DFT results

Ta$_{2}$V$_{3}$Ge in #166 / r2SCAN / spread of the superconducting gap over the Fermi surface in r2SCAN 49 % / coherence length without defects in r2SCAN 46 nm / London penetration depth without defects in r2SCAN 81 nm / product of λ and the phonons' mean square energy in r2SCAN 314 meV² / logarithmic mean energy of the phonons that couple in r2SCAN 18.4 meV
Sc6O5N in C2/m / r2SCAN / spread of the superconducting gap over the Fermi surface in r2SCAN 57 % / coherence length without defects in r2SCAN 167 nm / London penetration depth without defects 46 nm / product of λ and the phonons' mean square energy in r2SCAN 752 meV² / logarithmic mean energy of the phonons that couple in r2SCAN 34.0 meV